{"compound": "GaMn₄LiAs₄", "space_group": "No. 121", "method": "HSE06", "calculated bandgap energy [eV]": 1.28}
{"compound": "spinel Mn ferrite", "space_group": "No. 227", "method": "r²SCAN+U+rVV10", "site magnetic moment (max.) [Bohr magnetons]": 3.98, "spontaneous magnetization [T]": 0.76, "ferromagnetic stabilization energy relative to the lowest competing magnetic order [meV per magnetic atom]": -177, "experiment": "ordered moment 4.6 μB (spinel, for Mn, 4.2 K, tetrahedral A site, neutron diffraction), saturation magnetisation 0.513 T (spinel)"}
{"compound": "HfPtKTe₃", "space_group": "No. 11", "method": "r2SCAN", "total magnetic moment per atom [Bohr magnetons per atom]": 0.00}
{"compound": "LiOH", "space_group": "P4/nmm", "method": "r²SCAN+rVV10", "ρ [g/cm³]": 1.56, "crystal binding energy relative to isolated atoms [eV/atom]": 3.93, "experiment": "density 1.5 g/cm³ (298 K), cohesive energy 1111.1 kJ/mol (298.15 K, atomisation enthalpy at 298 K)"}
{"compound": "MgHfO3", "space_group": "R3c", "method": "HSE06", "cell volume per atom [Å³/atom]": 11.4}
{"compound": "NaNb3O6", "space_group": "Immm", "method": "PBEsol, at 300 K with vibrations", "PBEsol volume at room temperature including vibrational effects [Å³/atom]": 11.92}
{"compound": "KB₅C", "space_group": "No. 123", "method": "r2SCAN", "total magnetic moment per atom [Bohr magnetons per atom]": 0.00}
{"compound": "RhLu₄LiSi₄", "space_group": "No. 11", "method": "r2SCAN", "ρ [g/cm³]": 8.21, "ΔE vs. competing phases [meV per atom]": 33, "crystal binding energy relative to isolated atoms [eV/atom]": 5.14, "total density of states (TDOS) at E_F [per eV per atom]": 0.39}